According to HSE06 hybrid DFT, rhombohedral Ba2BiI (R-3m) has a calculated least direct gap of 1.47 eV.